First-principles data

Ge1 S1, 2D sheet by rev-vdW-DF2 => ionisation energy 5.1 eV
Sb1 Sc1 Te3, 2D sheet by rev-vdW-DF2 => ionisation energy 5.3 eV
CrOCl, sheet by DFT (PBE) => ionisation energy 5.5 eV
C5 Si3, 2D sheet by r2SCAN meta-GGA (remark: doubtful) => ionisation energy 5.0 eV
Bi2 Sr1 Te4, 2D sheet by DFT (PBE) => ionisation energy 5.6 eV
Mo1 Se8 W3, 2D sheet, isotropic in-plane strain of +1% by DFT (PBE) => ionisation energy 5.2 eV
TlGaSSe, sheet by DFT (PBEsol) (remark: doubtful) => ionisation energy 5.1 eV
I1 Mg1 P1 Zn1, 2D sheet, εyy = +3%, other strain components zero, y in-plane and ⊥ shortest lattice vector by DFT-LDA (remark: doubtful) => ionisation energy 3.4 eV